When Sn7In2 (#162) (ε_biax = +1% in the (0001) plane) is calculated with HSE06 hybrid DFT, the DOS near EF (about ±0.2 eV) is 0.474 states/eV per atom.
We ran DFT (PBEsol) on Zn4Pt3 (#166) and found that its DOS near EF (about ±0.2 eV) is 0.360 states/eV per atom, its VRH shear modulus G is 35.35 GPa, its VRH-averaged elastic modulus E is 98.76 GPa, its C11 is 238.8 GPa, its C12 is 143.9 GPa and its C13 is 114.7 GPa.
When antimony telluride (Sb2Te3) (#109) is calculated with PBEsol+D3, the DOS near EF (about ±0.2 eV) is 0.195 states/eV per atom.
When In4S4SeTe (C2/m) is calculated with r2SCAN meta-GGA, the DOS near EF (about ±0.2 eV) is 0.392 states/eV per atom.
We ran MS0 on Cd3Nb (#221) and found that its DOS near EF (about ±0.2 eV) is 0.406 states/eV per atom and its avg. Fermi velocity vF is 4.974 10⁵ m/s.
We ran rev-vdW-DF2 on Nb2PtTe6 (#12) and found that its DOS near EF (about ±0.2 eV) is 0.528 states/eV per atom.
When TiNb2Al (P42/mmc) is calculated with r2SCAN meta-GGA, the DOS near EF (about ±0.2 eV) is 1.269 states/eV per atom.
We ran DFT-LDA on CoAg2Mo (#63) and found that its DOS near EF (about ±0.2 eV) is 1.130 states/eV per atom.
When TaCaN2 (#141) is calculated with HSE06 hybrid DFT, the DOS near EF (about ±0.2 eV) is 0.258 states/eV per atom.
We ran r2SCAN meta-GGA on VTaSi2As2 (#99) (ε_biax = +3.6% in the (110) plane) and found that its DOS near EF (about ±0.2 eV) is 0.242 states/eV per atom, its E(ε) − E(0) is 43.27 meV atom⁻¹ and its mean in-plane stress σ∥ (positive = tensile) is 11.56 GPa.
When Ni4Cu3Zn (I4/mmm) is calculated with WC (remark: doubtful: the average over energy may be far from the value at the Fermi level itself, and can even change the other way), the DOS near EF (about ±0.2 eV) is 1.268 states/eV per atom.
When RuMo2 (#164) is calculated with rVV10, the DOS near EF (about ±0.2 eV) is 1.211 states/eV per atom.
We ran DFT-LDA on Sn2Ni3Cu2 (#8) and found that its DOS near EF (about ±0.2 eV) is 0.645 states/eV per atom.
When ZrSi2 (Cmcm) (at 5 GPa) is calculated with DFT (PBEsol), the DOS near EF (about ±0.2 eV) is 0.206 states/eV per atom.
We ran DFT (PBEsol) on NbV2As (Cmcm) and found that its DOS near EF (about ±0.2 eV) is 0.718 states/eV per atom.
We ran DFT (PBEsol) on SnCr2Nb6 (#44) and found that its DOS near EF (about ±0.2 eV) is 1.025 states/eV per atom.
When AlPd3SnNi (#187) is calculated with DFT-LDA, the DOS near EF (about ±0.2 eV) is 0.442 states/eV per atom.
When Mo4Nb2Ta (#160) is calculated with DFT (PBEsol), the DOS near EF (about ±0.2 eV) is 0.956 states/eV per atom.
When In2ZnPdIr2Ti3 (#38) is calculated with r2SCAN meta-GGA, the DOS near EF (about ±0.2 eV) is 0.493 states/eV per atom.
We ran r2SCAN meta-GGA on BiSb3S3Te3 (#44) (at a pressure of 4 GPa) and found that its DOS near EF (about ±0.2 eV) is 0.469 states/eV per atom.
We ran PBEsol+SOC on hexagonal tungsten carbide (#187) and found that its DOS near EF (about ±0.2 eV) is 0.154 states/eV per atom.
We ran vdW-DF-cx on TaZr4N4 (#87) (ε_biax = +3% in the (001) plane) and found that its DOS near EF (about ±0.2 eV) is 0.408 states/eV per atom.
We ran r2SCAN meta-GGA on In5Ni2Zr (#139) (ε_biax = +0.5% in the (001) plane) and found that its DOS near EF (about ±0.2 eV) is 0.363 states/eV per atom, its E(ε) − E(0) is 0.466 meV atom⁻¹ and its mean in-plane stress σ∥ (positive = tensile) is 0.738 GPa.
When Sn2Pt3NiLa4 (#8) (ε_biax = +1% in the (010) plane) is calculated with r2SCAN meta-GGA, the DOS near EF (about ±0.2 eV) is 0.634 states/eV per atom, the E(ε) − E(0) is 1.569 meV atom⁻¹ and the mean in-plane stress σ∥ (positive = tensile) is 1.038 GPa.